1. Cd₆SSeTe₄ (space group P3, No. 143), under uniaxial strain of -2.4% in the [1-100] direction: PBE0@PBE theoretical band gap E_g 1.72 eV
2. ordered Ge₀.₅Si₀.₅S₂ (space group I-4, No. 82), under uniaxial strain of -1.5% in the [001] direction: PBE0@PBE theoretical band gap E_g 4.17 eV